DFT results

r²SCAN run on Sr2Cu3InGe4 [P-4m2] finished: product of resistivity and electron mean free path along the least favourable axis = 40.0 ×10⁻¹⁶ Ω m²